First-principles data

Task: estimate the PET-OMAD-S (machine-learned potential) result for BaLa3Pd (Pm-3m).
Answer: E_form -0.09 eV/atom

Q: What does r²SCAN+rVV10 give for In2PbGeTe2 (Cm) (remark: without LO-TO splitting)?
A: The highest-frequency Γ mode without LO–TO splitting is 228 cm^-1.

Q: What does WC give for LiZrIrSi (F-43m)?
A: The calculated min. direct gap is 2.040 eV.

Q: What does MACE-MPA-0 (machine-learned potential) give for NiAu2Zn (I-4m2)?
A: The volume per atom is 15.3 Å^3/atom.

Q: What does DFT (PBEsol) give for In2Al2PSb3 (R3m) (remark: without LO-TO splitting)?
A: The highest-frequency Γ mode without LO–TO splitting is 404 cm^-1.

Task: estimate the r²SCAN+rVV10 result for Ti3Te2 (I4/mmm).
Answer: density of states within about 0.2 eV of the Fermi energy 0.737 states/eV per atom

Q: What does rev-vdW-DF2 give for AlAsSiS (P3m1)?
A: The single-crystal elastic constant C13 is 11.91 GPa, the single-crystal elastic constant C33 is 28.59 GPa, the single-crystal elastic constant C44 is 7.97 GPa and the VRH Poisson's ratio is 0.247.

Q: What does MS-PBEl give for MgSn2 (C2/m)?
A: The calculated energy gap is 0.00 eV.

Task: estimate the DFT (LDA) result for WAg2Cu (P4/mmm).
Answer: volume per atom 14.6 Å^3/atom

Q: What does DFT (r2SCAN) give for Sc2NO (C2/m)?
A: The volume per atom is 11.2 Å^3/atom.

Q: What does PET-MAD-S 1.6 (machine-learned potential) give for HfAuAl (F-43m)?
A: The modulus of rigidity (Hill average) is 39.20 GPa, the VRH Young's modulus is 107.2 GPa, the single-crystal elastic constant C11 is 175.7 GPa, the single-crystal elastic constant C12 is 113.4 GPa, the single-crystal elastic constant C44 is 45.70 GPa and the VRH Poisson's ratio is 0.367.

Task: estimate the PET-OMat-S (machine-learned potential) result for Zr6GaZn (P-6m2) (remark: without LO-TO splitting).
Answer: highest-frequency Γ mode without LO–TO splitting 205 cm^-1

Task: estimate the mBEEF result for MgNi2Al (P4/mmm) (+1.5% [110] uniaxial strain).
Answer: volume per atom 12.7 Å^3/atom

Task: estimate the BEEF-vdW result for CaPdCoP2 (F222).
Answer: magnetization M 0.25 Bohr magnetons per atom

Q: What does rVV10 give for 1T-PtSe2 (P-3m1) (remark: without LO-TO splitting)?
A: The highest-frequency Γ mode without LO–TO splitting is 206 cm^-1.

Q: What does HSE06+D3 give for CaMgPCl (R-3m)?
A: The volume per atom is 23.8 Å^3/atom.

Task: estimate the MS0 result for InSnCu4 (F-43m) (at the lattice parameters of InNbCu4).
Answer: density of states within about 0.2 eV of the Fermi energy 0.237 states/eV per atom

Task: estimate the BLYP result for Mg3ZnGe2O8 (R-3m) (remark: doubtful: it includes the strain energy of another functional's geometry).
Answer: E_form -2.20 eV/atom

Task: estimate the PBEsol+SOC result for GdSc3In2N6 (P3m1).
Answer: largest atomic spin magnetic moment 6.722 μ_B and maximum absolute local orbital moment 0.016 μ_B

Task: estimate the DFT (PBEsol) result for Mg2ZnC3N6 (C2/m) (under 8 GPa pressure).
Answer: volume per atom 9.8 Å^3/atom

Task: estimate the hybrid DFT (HSE06) result for Al3Au4Zn (P4/mmm) (remark: doubtful: it includes the strain energy of another functional's geometry).
Answer: E_form -0.27 eV/atom

Q: What does r²SCAN+D3(BJ)-ATM give for Li7TaO6 (R3) (+1.2% uniaxial strain along [0001])?
A: The average electronic part of the relative permittivity is 3.236, the long-wavelength refractive index n∞ averaged over polarisation directions is 1.799 and the Δn (ne − no) is 0.048.

Q: What does PET-OMAD-S+D3(BJ) (machine-learned potential) give for half-Heusler TiIrSb (F-43m) (-2.4% [110] uniaxial strain)?
A: The volume per atom is 18.3 Å^3/atom.

Q: What does DFT (PBEsol) give for Sc3Hf2ZrNi6 (C2/m)?
A: The K0 is 140 GPa.